First-principles data

[r2SCAN meta-GGA] AlP (F-43m) with C on 6.25% of the Al sites (1.5×10²¹ cm⁻³), periodic array of neutral dopants, at the undoped r2SCAN lattice, no spin-orbit coupling (remark: not checked against measurements): total magnetization per dopant atom = 0.81 μB, on-site magnetic moment of carbon = 0.11 μB, spin magnetic moment on the atoms coordinating C = 0.15 μB
[HSE06 on r2SCAN geometries] Mn-doped Si3Ge (P-4m2, 6.25% of Ge sites substituted, 7.5×10²⁰ cm⁻³), ordered alloy supercell, periodic charge-neutral doping, pristine r2SCAN lattice constants, SOC not included (remark: not checked against measurements; unreliable, as the coarse k-mesh may polarize the carriers falsely; its carriers are neither clearly free nor bound): total magnetization per dopant atom = 3 μB, on-site magnetic moment of manganese = 3.83 μB, spin magnetic moment on the atoms coordinating Mn = -0.40 μB
[TASK on r2SCAN geometries] 3C-SiC (F-43m) with Mn on 3.12% of the C sites (1.5×10²¹ cm⁻³), periodic array of neutral dopants, at the undoped r2SCAN lattice, site symmetry m, no spin-orbit coupling (remark: not checked against measurements; another form is close in energy, and other methods may prefer it): total magnetization per dopant atom = 1 μB, on-site magnetic moment of manganese = 1.44 μB, spin magnetic moment on the atoms coordinating Mn = -0.20 μB
[HSE06 on r2SCAN+rVV10 geometries] F-doped 2H-MoSe2 (P63/mmc, 6.25% of Se sites substituted, 2.0×10²¹ cm⁻³), bulk layered host, neutral dopants in periodic supercell geometry, lattice held at undoped r2SCAN+rVV10 values, site sym. m, w/o SOC (remark: not checked against measurements; another form is close in energy, and other methods may prefer it): total magnetization per dopant atom = 1 μB, on-site magnetic moment of fluorine = 0.04 μB, spin magnetic moment on the atoms coordinating F = 1.03 μB
[r2SCAN on r2SCAN+rVV10 geometries] γ-InSe (R3m) with Sn on 3.12% of the In sites (5.3×10²⁰ cm⁻³), bulk layered crystal, periodic array of neutral dopants, site beside 3 Se and 1 In (in its layer's upper half, along z), at the undoped r2SCAN+rVV10 lattice, site symmetry m, no spin-orbit coupling (remark: not checked against measurements; another form is close in energy, and other methods may prefer it; its carriers are neither clearly free nor bound): total magnetization per dopant atom = 1 μB, on-site magnetic moment of tin = 0.11 μB, spin magnetic moment on the atoms coordinating Sn = 0.34 μB
[TASK on r2SCAN geometries] α-Ga2O3 (R-3c) with Nb on 1.56% of the Ga sites (6.5×10²⁰ cm⁻³), periodic array of neutral dopants, at the undoped r2SCAN lattice, no spin-orbit coupling (remark: not checked against measurements): total magnetization per dopant atom = 1.98 μB, on-site magnetic moment of niobium = 1.57 μB, spin magnetic moment on the atoms coordinating Nb = -0.04 μB
[r2SCAN meta-GGA] α-Ga2O3 (R-3c) with Ce on 3.12% of the Ga sites (1.3×10²¹ cm⁻³), periodic array of neutral dopants, at the undoped r2SCAN lattice, no spin-orbit coupling (remark: not checked against measurements; dopant states pin the Fermi level, so the carrier count is an estimate): total magnetization per dopant atom = 0.91 μB, on-site magnetic moment of cerium = 0.81 μB, spin magnetic moment on the atoms coordinating Ce = -0.03 μB
[LAK on r2SCAN geometries] AlN (P63mc) with Se on 1.39% of the N sites (6.7×10²⁰ cm⁻³), periodic array of neutral dopants, at the undoped r2SCAN lattice, site symmetry m, no spin-orbit coupling (remark: not checked against measurements): total magnetization per dopant atom = 1 μB, on-site magnetic moment of selenium = 0.00 μB, spin magnetic moment on the atoms coordinating Se = 0.13 μB